Computed values

Task: estimate the PBEsol result for Ba4BrI4P [C2/m] ((100)-plane biaxial strain: +1.6%, cell clamped out of plane).
Answer: energy relative to the unstrained cell 2.826 meV/atom and mean in-plane stress, positive in tension 0.602 GPa

Q: What does PBEsol give for LiAgIn2S4 (lithium silver indium sulfide) [I-4]?
A: The elastic constant C13 is 43.24 GPa, the elastic constant C33 is 63.00 GPa, the elastic constant C44 is 23.84 GPa, the Poisson's ratio (Hill average) is 0.351, the longitudinal speed of sound in a polycrystal is 4.064 km/s and the transverse speed of sound in a polycrystal is 1.945 km/s.